DFT results

Al2Se3 (No. 33), at 1.5 GPa / GW (G0W0 from r2SCAN) / calculated smallest direct gap 1.990 eV [observed: Al2Se3 (defect wurtzite, P63mc) at ambient pressure: band gap 3.1 eV (300 K)]